At the DFT-r2SCAN level, Y3Sc2InN6 [P2/m, monoclinic] shows a directionally averaged hole effective mass (harmonic mean) of 0.430 m0, a highest zone-center phonon frequency of the computed cell of 635.9 1/cm and an alloy formation enthalpy from the P2/m parent compounds Sc5InN6 and Y5InN6 of 60.82 meV/atom.
According to r2SCAN+rVV10, InGeS3 [P-31m, trigonal] has a directionally averaged hole effective mass (harmonic mean) of 0.547 m0.
According to DFT-PBEsol, AlPTe3Se [P1, triclinic] (remark: doubtful: the gap is so narrow that the bands may be inverted) has a directionally averaged hole effective mass (harmonic mean) of 0.620 m0.
At the HISS level, Au2CdSiS4 [I-42m, tetragonal] shows a directionally averaged hole effective mass (harmonic mean) of 0.445 m0 and a highest zone-center phonon frequency of the computed cell of 512.8 1/cm.
According to DFT-PBEsol, RbNa2YCl6 [R3, rhombohedral] has a directionally averaged hole effective mass (harmonic mean) of 3.590 m0, a Hill shear modulus of 6.55 GPa, a Hill-averaged Young's modulus of 17.39 GPa, a single-crystal elastic constant C11 of 25.78 GPa and a single-crystal elastic constant C12 of 14.29 GPa.
According to DFT-r2SCAN, AgPbInS3 [Cm, monoclinic] (remark: doubtful) has a directionally averaged hole effective mass (harmonic mean) of 1.315 m0.
At the DFT-r2SCAN level, Rb2TeS2 [Cmc21, orthorhombic] shows a directionally averaged hole effective mass (harmonic mean) of 1.575 m0.
According to DFT-PBEsol, Sr5SSe4 [I4/mmm, tetragonal] has a directionally averaged hole effective mass (harmonic mean) of 0.425 m0, a Hill shear modulus of 30.17 GPa, a Hill-averaged Young's modulus of 74.47 GPa, a single-crystal elastic constant C11 of 84.61 GPa and a single-crystal elastic constant C12 of 39.99 GPa.